DFT results

Task: estimate the r2SCAN molecular dynamics result for the As knock-on in indium gallium arsenide (InGaAs2) (CuAu-ordered zinc blende structure, bonded to 2 Ga and 2 In, 144-atom cell at 0 K, kicked about 3° off [-1-1-1], 2° from pointing at a bonded neighbour, on a line that passes 0.1 Å from the In atom 2.6 Å ahead, one trajectory after a recoil of 11.9 eV).
Answer: excess potential energy over the defect-free crystal at t = 676.32 fs 7.24 eV

Task: estimate the RPBE on r2SCAN geometries result for the Ga knock-on in gallium(III) nitride (space group P63mc) (wurtzite structure, bonded to 4 N, 192-atom cell at 0 K, kicked along [-0.52 1 -0.48 0.13], 41° from pointing at a bonded neighbour, on a line that passes 0.5 Å from the Ga atom 3.2 Å ahead, one trajectory after a recoil of 46.9 eV) (remark: not checked against measurements).
Answer: excess potential energy ΔE_pot over the pristine lattice at the trajectory's highest-energy snapshot 35.09 eV